First-principles data

We ran HSE06 on r2SCAN geometries on an In atom (bonded to 6 O at 2.14 to 2.29 Å) in amorphous In-Ga-Zn oxide (In:Ga:Zn = 3:1:2) (defect-free, quenched sample 6) (remark: such values missed their lab check, which had only other elements; a learned potential made the glass) and found that its quadrupole coupling C_Q of ¹¹⁵In is 194 MHz.